Task: estimate the PBE0 result for CaZrV<sub>2</sub>O<sub>8</sub> in I-4m2, #119.
Answer: calculated smallest valence-to-conduction band separation at the same k-point 4.83 eV, D<sub>calc</sub> 4.00 g cm⁻³ and formation energy with respect to competing phases 13 meV atom⁻¹